Simulation summary

Within DFT-r2SCAN, ordered Hf3In0.5Al0.5 (P4/mmm) is found to have a permittivity at 633 nm (ε1) of -4.3 and a permittivity at 633 nm (ε2) of 29.

Sr2Pd5Cu5 (Pmmm) was studied in DFT-r2SCAN, where its nearest neighbours (Cu–Cu) equals 2.57 Å, its nearest neighbours (Pd–Cu) equals 2.59 Å and its nearest neighbours (Sr–Pd) equals 2.95 Å.

Within DFT-r2SCAN, CaPd5P2 (Immm) is found to have a unscreened plasma energy of free electrons of 3.29 eV, a least unscreened plasma energy over polarisations of 2.91 eV, a lowest plasmon of 15.39 eV, a plasmonic quality −ε1/ε2 at 633 nm of 0.08, a sunlight absorbed by an opaque piece of 44 % and a daylight through a 10 nm film of 34 %.

Cs2TlMg2F7 (I4/mmm) was studied in DFT-r2SCAN, where its computed least direct gap equals 5.39 eV and its computed band gap with spin-orbit coupling equals 5.06 eV.

Within DFT-r2SCAN, ordered Mg0.2Zn0.8Pd (P4/mmm) is found to have a unscreened plasma energy of free electrons of 6.74 eV, a least unscreened plasma energy over polarisations of 6.35 eV, a plasmonic quality −ε1/ε2 at 633 nm of 0.70, a sunlight absorbed by an opaque piece of 32 %, a daylight through a 10 nm film of 39 % and a width of hyperbolic range of 0.00 eV.

Within r²SCAN+rVV10, RbInGa2Br8 (P-3) is found to have a mean electron mass of 0.49 electron masses.

Within DFT-HSE06, SnTe5 (P2/m) is found to have a computed band gap of 0.00 eV.

Within DFT-r2SCAN, Lu4Zr3O12 (P-1) is found to have an electron mass (at 8° from b) of 3.9 m_e, an electron mass (at 8° from the normal to the ab plane) of 15 m_e and an electron mass (at 8° from a) of 42 m_e.

CsCaMnCl6 (C2) was studied in r²SCAN+U+rVV10, where its energy of formation equals -1.97 eV per atom.

Within DFT-r2SCAN, PaPt2Zn (R-3m) is found to have a unscreened plasma energy of free electrons of 4.12 eV, a least unscreened plasma energy over polarisations of 3.32 eV, a lowest plasmon of 14.49 eV, a sunlight absorbed by an opaque piece of 43 %, a daylight through a 10 nm film of 20 % and a width of hyperbolic range of 0.00 eV.

CaIrP (Pmc2_1) was studied in DFT-r2SCAN, where its absorption of a small sphere in water (400 to 700 nm) equals 15 μm²/μm³ and its absorption of a small sphere in water (700 to 1350 nm) equals 5.8 μm²/μm³.

Ti2VPd (P4/mmm) was studied in DFT-r2SCAN, where its states at the Fermi level equals 0.84 per eV per atom.